Simulation summary

| compound | space group | case | method | remark | result |
|---|---|---|---|---|---|
| hexagonal Mn3Ge | - | -2.4% isotropic strain within the (11-20) plane | PET-OMat-S (machine-learned potential) | - | lowest zone-center optical phonon frequency (negative if imaginary) 120.6 cm-1 |
| As4 Ga2 In3 Sb1 | R3m | (0001) plane strained biaxially by +2%, remaining dimensions unchanged | DFT (r2SCAN) | without LO-TO splitting | maximum zone-center phonon frequency (no LO-TO splitting) 242 cm-1 |